Simulation summary

Q: What does LDA give for the (010) surface of YWO4 (C2/c) (10.9 Å film)?
A: The density of states within about 0.2 eV of the Fermi energy is 0.526 states/eV per atom.

Q: What does PBEsol give for the (1 0 0) surface plane of Sr3Au2In7 (C2/m, No. 12) (15.0 Å film) (remark: doubtful)?
A: The density of states within about 0.2 eV of the Fermi energy is 0.498 states/eV per atom.

Task: estimate the PBEsol result for the (10-10) surface plane of Sc2S (P6_3/mmc, No. 194) (8.9 Å film).
Answer: density of states within about 0.2 eV of the Fermi energy 1.210 states/eV per atom

Task: estimate the PBEsol result for the (110) surface of YbVO4 (I41/amd) (9.9 Å film).
Answer: density of states within about 0.2 eV of the Fermi energy 1.432 states/eV per atom, spin polarization P close to the Fermi level -99.61 % and largest atomic spin magnetic moment 0.820 Bohr magnetons

Task: estimate the r2SCAN result for the (1 0 0) surface plane of Fe5Ir4 (I4/mmm, No. 139) (7.8 Å film).
Answer: density of states within about 0.2 eV of the Fermi energy 1.127 states/eV per atom, spin polarization P close to the Fermi level -20.19 % and largest atomic spin magnetic moment 3.262 Bohr magnetons

Q: What does HSE06 give for the (110) surface of Ta3VW4 (P4/mmm) (6.7 Å film) (remark: doubtful)?
A: The density of states within about 0.2 eV of the Fermi energy is 0.690 states/eV per atom.

Q: What does PBEsol give for a (001)-oriented slab of Au3Cu2 (about 13 Å thick ({111} on the underlying tetragonal axes)) (remark: doubtful)?
A: The density of states within about 0.2 eV of the Fermi energy is 0.316 states/eV per atom.

Q: What does HISS give for a sheet of TaSn3S4Se4 (Pm) (1 layer) (remark: doubtful)?
A: The density of states within about 0.2 eV of the Fermi energy is 0.186 states/eV per atom.

Task: estimate the HISS+SOC result for a (010)-oriented slab of TaWMo2 (about 9 Å thick (on the ordered crystal's own axes), with Ru for the outermost Mo).
Answer: density of states within about 0.2 eV of the Fermi energy 0.577 states/eV per atom

Q: What does optPBE-vdW give for CoPtSe4 (P2/m, No. 10)?
A: The density of states within about 0.2 eV of the Fermi energy is 0.381 states/eV per atom, the arithmetic mean of the Voigt and Reuss shear moduli is 28.34 GPa, the VRH Young's modulus is 72.49 GPa and the ν_VRH is 0.279.

Task: estimate the HISS result for MgTaRh2 (I4/mmm, No. 139).
Answer: density of states within about 0.2 eV of the Fermi energy 0.232 states/eV per atom and ⟨v_F⟩ 7.805 10⁵ m/s

Q: What does r2SCAN+D3(BJ)-ATM+SOC give for the (1 0 0) surface plane of AuIn3 (Pmmn, No. 59) (10.4 Å film)?
A: The density of states within about 0.2 eV of the Fermi energy is 0.440 states/eV per atom.